DFT results

* C(ads) on Mo(110) predosed with O to 10.7 atoms per nm², lateral cell area: 1.12 nm²: rev-vdW-DF2 (remark: the layer has a lower arrangement that the search missed) nearest surface Mo distance from adsorbate C 1.98 Å